Calculated properties

r2SCAN+rVV10 predicts that individual Re atom on a free-standing 1H-MoS₂ membrane with a defect cut from its upper face by removing one Mo and three S atoms bonded to it (remark: this method missed its lab check) has an energy at the most stable site relative to bulk Re of -0.33 eV and a most favorable site energy, adatom on the perfect sheet as reference of -6.59 eV.